Computed values

Crystal & Space group & Functional & Formation energy per atom [eV per atom] \\
\hline
Ag$_{3}$Ca$_{3}$F$_{18}$La$_{2}$Rh & P1, No. 1 & PBE0 & -3.12 \\
Na6In5SnSb6 & P31m & r2SCAN meta-GGA & -0.33 \\
AlB$_{15}$Se$_{16}$ & Cm, No. 8 & r²SCAN+D4 & -0.23 \\
Cu$_{2}$HgS$_{2}$Se$_{2}$Sn & C2, No. 5 & r²SCAN+rVV10 & -0.35 \\